Simulation summary

Formula, Space group, Case, Functional, Remark, Result
RbK₂H₂F (001), "I4/mmm, #139", thickness t = 8.4 Å, r2SCAN, -, γ_surf 0.17 J/m^2
Cd₃Zn₄Te₇, "P1, #1", "bismuth atom occupying a tellurium lattice site (site 3 of 7), 1/14 substitution", HSE06, doubtful, substitutional energy 2.22 eV